Calculated properties

We ran GGA-PBE on LiLaSn2O6 (P4/mmm) (remark: doubtful) and found that its hole conductivity effective mass (directional harmonic mean) is 2.192 m₀.

When Pb2ZnSTe2 (P3m1) is calculated with GGA-PBE, the hole conductivity effective mass (directional harmonic mean) is 0.516 m₀.

We ran r²SCAN on K6Si2O7 (P21/c) (+2.4% uniaxial strain along [010]) (remark: doubtful) and found that its hole conductivity effective mass (directional harmonic mean) is 8.297 m₀.

We ran RPBE on AuBS2 (I-42d) and found that its hole conductivity effective mass (directional harmonic mean) is 0.669 m₀.

When BaZnFeH6 (F-43m) is calculated with GGA-PBE (remark: doubtful), the hole conductivity effective mass (directional harmonic mean) is 7.274 m₀.

When a 2D form of ordered HfS1.5Se0.5 is calculated with GGA-PBEsol, the hole conductivity effective mass (directional harmonic mean) is 0.205 m₀.

When ordered Ge1.5Si1.5N4 (Cc) (-1% biaxial strain in the (100) plane) is calculated with GGA-PBE (remark: doubtful), the hole conductivity effective mass (directional harmonic mean) is 1.476 m₀.

When Sr2HfZrO6 (P4/mmm) is calculated with mBJ (remark: doubtful), the hole conductivity effective mass (directional harmonic mean) is 1.515 m₀.

When InGa2P3 (Cmc21) is calculated with GGA-PBE, the hole conductivity effective mass (directional harmonic mean) is 0.210 m₀.

We ran r²SCAN on Sn2ZrTiO6 (R3m) and found that its hole conductivity effective mass (directional harmonic mean) is 0.755 m₀ and its relative total energy (Pmm2 phase taken as zero) is -20.17 meV atom⁻¹.

When CdMgSn2O6 (R3) (-1.2% biaxial strain in the (11-20) plane) is calculated with r2SCAN+D3(BJ), the hole conductivity effective mass (directional harmonic mean) is 2.239 m₀.

When wolframite-type ScTaO4 (P2/c) (-1.5% uniaxial strain along [001]) is calculated with r²SCAN (remark: doubtful), the hole conductivity effective mass (directional harmonic mean) is 2.780 m₀.